Computed values

| Compound | Symmetry | Case | Method | Thermoelectric power (TEP) at 900 K with doping of 1e+18 per cubic centimetre [μV/K] | Thermoelectric power (TEP) at 900 K with doping of 1e+19 per cubic centimetre [μV/K] | Thermoelectric power (TEP) at 900 K with doping of 1e+20 per cubic centimetre [μV/K] |
|---|---|---|---|---|---|---|
| jadeite (AlNaSi₂O₆) | C2/c, monoclinic | electrons | HSE06 with spin–orbit coupling | -529 | -333 | -151 |